First-principles data

Within PBEsol on rescaled r2SCAN geometries, a pair of substitutional Ta and S atoms on the Cu sublattice of Cu (Fm3̄m, No. 225) (108-site cell, d_pair = 2.46 Å, site-to-site distance 2.53 Å, 4 host neighbors in common) (remark: the same calculation in r2SCAN missed its lab check on indium's pairs in Cu and Ag; the interaction reaches far, so further shells and periodic images may matter) is found to have a binding energy of the complex (positive if association is favoured) of 0.285 eV.

Interstitial H paired with Mn substituting for Ir in Ir (Fm3̄m, No. 225) (supercell of 108 sites, pair distance 1.76 Å, 3 shared host neighbours, H with 3 neighbouring Ir) was studied in PBEsol on rescaled r2SCAN geometries (remark: not checked against measurements), where its binding energy of the complex (positive if association is favoured) equals -0.015 eV.

Interstitial H paired with Al substituting for Mo in Mo (Im3̄m, No. 229) (supercell of 108 sites, pair distance 2.83 Å, 2 shared host neighbours, H with 4 neighbouring Mo) was studied in PBEsol on rescaled r2SCAN geometries (remark: not checked against measurements), where its binding energy of the complex (positive if association is favoured) equals 0.102 eV.

one Ca atom on free-standing monolayer 1H-MoSe2 with two Se vacancies, one in each face and as close as they can be was studied in rev-vdW-DF2 on r2SCAN+rVV10 geometries (remark: the same calculation in r2SCAN+rVV10 missed its lab check), where its binding energy at the most stable site, relative to the free atom (positive = bound) equals 3.08 eV, its penetration transition-state energy vs. free atom equals 0.67 eV, its relative energy of the deepest site (zero: adatom on pristine sheet) equals -2.06 eV and its transition-state energy for passing through the sheet, relative to an adatom on the pristine sheet equals 1.69 eV.

The C-C pair (interstitial C) in RuAl (Pm-3m) (CsCl type structure, 108-site supercell, 3.06 Å apart, sharing 2 host neighbours, each C beside 2 Al and 4 Ru) was studied in PBEsol on rescaled r2SCAN geometries (remark: not checked against measurements), where its binding energy of the complex (positive if association is favoured) equals -0.224 eV.

one O atom on free-standing graphene with a divacancy whose 4 rim atoms are replaced by O was studied in RPBE-D3(0) on r2SCAN+rVV10 geometries (remark: barely checked against measurements; a lower site may be missing), where its binding energy at the most stable site (relative to the free atom, positive if bound) equals 3.34 eV, its energy relative to ½ O₂, at its deepest site equals -0.46 eV and its ΔE vs a pristine-sheet adatom (deepest site) equals -1.52 eV.

single Hf atom on free-standing graphene with a six-atom vacancy (one ring removed) whose 6 edge atoms are each terminated by one F was studied in HSE06+rVV10 on r2SCAN+rVV10 geometries (remark: the same calculation in r2SCAN+rVV10 missed its lab check; a lower state that displaces an atom of the sheet isn't counted), where its binding energy at the most stable site, relative to the free atom (positive = bound) equals 1.98 eV and its relative energy of the deepest site (zero: adatom on pristine sheet) equals -0.35 eV.

Li adatom on freestanding 1H-MoS₂ (monolayer, ε = 6% biaxial tension) with one S vacancy on each side, nearest to each other was studied in RPBE on r2SCAN+rVV10 geometries (remark: the same calculation in r2SCAN+rVV10 missed its lab check), where its binding energy at the most stable site, relative to the free atom (positive = bound) equals 2.53 eV, its penetration transition-state energy vs. free atom equals -0.70 eV, its relative energy of the deepest site (zero: adatom on pristine sheet) equals -0.29 eV and its transition-state energy for passing through the sheet, relative to an adatom on the pristine sheet equals 1.54 eV.

Within r2SCAN+rVV10, single Y atom on free-standing ML 1T-PtSe₂ with a top-bottom Se vacancy pair at the shortest possible separation (remark: this method missed its lab check; a lower state that displaces an atom of the sheet isn't counted) is found to have a binding energy at the most stable site, relative to the free atom (positive = bound) of 7.34 eV, an energy at the most stable site relative to bulk Y of -3.01 eV and a relative energy of the deepest site (zero: adatom on pristine sheet) of -2.77 eV.

Within HSE06-D3(BJ) on r2SCAN+rVV10 geometries, a single S atom on a pristine freestanding 1H-MoS₂ monolayer (remark: barely checked against measurements) is found to have a binding energy at the most stable site (relative to the free atom, positive if bound) of 2.08 eV.

Interstitial H paired with Ti substituting for Al in Al (Fm3̄m, No. 225) (supercell of 108 sites, pair distance 3.42 Å, 2 shared host neighbours, H with 4 neighbouring Al) was studied in RPBE on rescaled r2SCAN geometries (remark: not checked against measurements; may not be converged with the k-mesh), where its binding energy of the complex (positive if association is favoured) equals 0.033 eV.

Within r2SCAN, the defect pair of interstitial oxygen and off-center chlorine substituting for ruthenium in Ru (P6₃/mmc, No. 194) (supercell: 96 sites, separation: 2.18 Å, shared host neighbors: none, Ru neighbors: 3 for Cl, 3 for O) (remark: not checked against measurements; may include binding to the vacancy beside Cl; the interaction reaches far, so further shells and periodic images may matter) is found to have a binding energy of the complex (positive if association is favoured) of 1.428 eV.

The H-O pair (interstitial H and interstitial O) in Co (Fm-3m) (108-site supercell, 2.52 Å apart, sharing 2 host neighbours, H beside 6 Co, O beside 6 Co) was studied in r2SCAN (remark: not checked against measurements; r2SCAN overstates cobalt's moment), where its binding energy of the complex (positive if association is favoured) equals 0.038 eV.

Within r2SCAN+rVV10, one B atom on free-standing monolayer 1H-WSe₂ with two Se vacancies, one in each face and as close as they can be (remark: barely checked against measurements) is found to have a binding energy at the most stable site (relative to the free atom, positive if bound) of 5.73 eV and a ΔE vs a pristine-sheet adatom (deepest site) of -3.68 eV.

Within HSE06-D3(BJ) on r2SCAN+rVV10 geometries, one Si atom on free-standing monolayer 1H-WS₂ with two S vacancies, one in each face and as close as they can be (remark: barely checked against measurements) is found to have a binding energy at the most stable site (relative to the free atom, positive if bound) of 4.46 eV and a ΔE vs a pristine-sheet adatom (deepest site) of -3.00 eV.

one Pb atom on free-standing monolayer 1T-HfS2 with two S vacancies, one in each face and as close as they can be was studied in rev-vdW-DF2 on r2SCAN+rVV10 geometries (remark: the same calculation in r2SCAN+rVV10 missed its lab check), where its binding energy at the most stable site, relative to the free atom (positive = bound) equals 2.84 eV, its penetration transition-state energy vs. free atom equals -1.53 eV, its relative energy of the deepest site (zero: adatom on pristine sheet) equals -0.67 eV and its transition-state energy for passing through the sheet, relative to an adatom on the pristine sheet equals 0.65 eV.

Within rev-vdW-DF2 on r2SCAN+rVV10 geometries, one Ga atom on free-standing monolayer 1H-MoTe2 with two Te vacancies, one in each face and as close as they can be (remark: the same calculation in r2SCAN+rVV10 missed its lab check; at its deepest site the atom has taken the place of one Mo, which it pushed off) is found to have a binding energy at the most stable site, relative to the free atom (positive = bound) of 2.62 eV and a relative energy of the deepest site (zero: adatom on pristine sheet) of -1.38 eV.

Within rev-vdW-DF2 on r2SCAN+rVV10 geometries, single V atom on freestanding 1H-phase MoS₂ monolayer with both S atoms removed from each of two neighbouring columns (remark: the same calculation in r2SCAN+rVV10 missed its lab check; at its deepest site the atom has taken the place of one S, which it pushed off) is found to have a binding energy at the most stable site, relative to the free atom (positive = bound) of 5.10 eV and a relative energy of the deepest site (zero: adatom on pristine sheet) of -2.44 eV.

Within rev-vdW-DF2 on r2SCAN+rVV10 geometries, one vanadium atom on free-standing monolayer 1H-WSe₂ with a vacancy of one tungsten and three of its selenium neighbours (cut from the upper face) (remark: the same calculation in r2SCAN+rVV10 missed its lab check) is found to have a binding energy at the most stable site, relative to the free atom (positive = bound) of 6.45 eV and a relative energy of the deepest site (zero: adatom on pristine sheet) of -4.68 eV.

The H-O interstitial pair in Nb (Im3̄m, No. 229) (108-site cell, d(H–O) = 3.41 Å, 1 host neighbor in common, CN(H–Nb) = 4, CN(O–Nb) = 6) was studied in RPBE on rescaled r2SCAN geometries (remark: not checked against measurements), where its binding energy of the complex (positive if association is favoured) equals -0.017 eV.

isolated Mn atom on substrate-free 1H-MoSe₂ single layer with two side-by-side through-thickness Se divacancies was studied in RPBE on r2SCAN+rVV10 geometries (remark: the same calculation in r2SCAN+rVV10 missed its lab check), where its binding energy at the most stable site, relative to the free atom (positive = bound) equals 2.91 eV and its relative energy of the deepest site (zero: adatom on pristine sheet) equals -2.74 eV.

Within RPBE on r2SCAN+rVV10 geometries, Cs adatom on freestanding 1H-MoS₂ (monolayer) with one Mo atom substituted by Re (remark: the same calculation in r2SCAN+rVV10 missed its lab check) is found to have a binding energy at the most stable site, relative to the free atom (positive = bound) of 1.40 eV, a penetration transition-state energy vs. free atom of 12.23 eV, a relative energy of the deepest site (zero: adatom on pristine sheet) of -0.02 eV and a transition-state energy for passing through the sheet, relative to an adatom on the pristine sheet of 13.61 eV.

The Ge_Si–C_Ni pair with C off-center in NiSi (Pnma, No. 62) (MnP-type, 96-site supercell, r = 3.41 Å (lattice-site spacing 3.93 Å), sharing 1 host neighbour(s), C environment 4 Si, 1 Ni) was studied in r2SCAN (remark: not checked against measurements; may include binding to the vacancy beside C), where its binding energy of the complex (positive if association is favoured) equals 0.029 eV.

Within RPBE on r2SCAN+rVV10 geometries, single Re atom on Se-deficient freestanding monolayer 1H-WSe₂, one Se atom removed from the top surface (remark: the same calculation in r2SCAN+rVV10 missed its lab check) is found to have a binding energy at the most stable site, relative to the free atom (positive = bound) of 3.78 eV, a penetration transition-state energy vs. free atom of -1.30 eV, a relative energy of the deepest site (zero: adatom on pristine sheet) of -3.71 eV and a transition-state energy for passing through the sheet, relative to an adatom on the pristine sheet of -1.23 eV.

one Al atom on free-standing pristine monolayer 1T-PtS2 was studied in rev-vdW-DF2 on r2SCAN+rVV10 geometries (remark: the same calculation in r2SCAN+rVV10 missed its lab check; at its deepest site the atom has taken the place of one Pt, which it pushed off), where its binding energy at the most stable site, relative to the free atom (positive = bound) equals 4.19 eV.

Within PBEsol on rescaled r2SCAN geometries, interstitial carbon paired with off-centre substitutional fluorine on the rhodium site in Rh (Fm3̄m, No. 225) (108 atoms in the defect-free supercell) (remark: not checked against measurements; may include binding to the vacancy beside F) is found to have a binding energy E_b in the most energetically favorable arrangement identified (positive values indicate attraction) of 0.425 eV.

isolated Pd atom on substrate-free 1H-MoSe₂ single layer with two side-by-side through-thickness Se divacancies was studied in RPBE on r2SCAN+rVV10 geometries (remark: the same calculation in r2SCAN+rVV10 missed its lab check), where its binding energy at the most stable site, relative to the free atom (positive = bound) equals 3.07 eV and its relative energy of the deepest site (zero: adatom on pristine sheet) equals -1.68 eV.

single Sc atom on freestanding monolayer 1H-MoTe₂ with an O_Te substitutional defect in the upper face was studied in HSE06+rVV10 on r2SCAN+rVV10 geometries (remark: the same calculation in r2SCAN+rVV10 missed its lab check; at its deepest site the atom has taken the place of one Mo, which it pushed off), where its binding energy at the most stable site, relative to the free atom (positive = bound) equals 5.20 eV and its relative energy of the deepest site (zero: adatom on pristine sheet) equals -3.62 eV.

single Ca atom on free-standing graphene with a six-atom vacancy (one ring removed) whose 6 edge atoms are each terminated by one F was studied in HSE06+rVV10 on r2SCAN+rVV10 geometries (remark: the same calculation in r2SCAN+rVV10 missed its lab check; a lower state that displaces an atom of the sheet isn't counted), where its binding energy at the most stable site, relative to the free atom (positive = bound) equals 1.59 eV and its relative energy of the deepest site (zero: adatom on pristine sheet) equals -0.69 eV.

Within r2SCAN, the O-S pair (interstitial O and interstitial S) in CuAl2 (I4/mcm) (θ phase structure, 96-site supercell, 4.91 Å apart, sharing no host neighbours, O beside 4 Al, S beside 4 Al) (remark: not checked against measurements; the lone S has another site of nearly the same energy) is found to have a binding energy of the complex (positive if association is favoured) of -0.057 eV.

Within r2SCAN+rVV10, one Y atom on free-standing monolayer 1H-MoS2 with Nb in place of one Mo (remark: this method missed its lab check) is found to have a binding energy at the most stable site, relative to the free atom (positive = bound) of 4.32 eV, a penetration transition-state energy vs. free atom of 1.44 eV, an energy at the most stable site relative to bulk Y of 0.02 eV, a formation energy of the pass-through transition state, referenced to bulk Y of 5.77 eV, a relative energy of the deepest site (zero: adatom on pristine sheet) of -1.68 eV and a transition-state energy for passing through the sheet, relative to an adatom on the pristine sheet of 4.08 eV.

K adatom on free-standing 1L 1H-MoSe₂ with a MoSe6 nanopore (one Mo and all six Se bonded to it absent) was studied in r2SCAN+rVV10 (remark: this method missed its lab check; the empty opening is metastable), where its binding energy at the most stable site, relative to the free atom (positive = bound) equals 3.44 eV, its penetration transition-state energy vs. free atom equals -2.47 eV, its energy at the most stable site relative to bulk K equals -2.52 eV, its formation energy of the pass-through transition state, referenced to bulk K equals -1.55 eV, its relative energy of the deepest site (zero: adatom on pristine sheet) equals -1.83 eV and its transition-state energy for passing through the sheet, relative to an adatom on the pristine sheet equals -0.86 eV.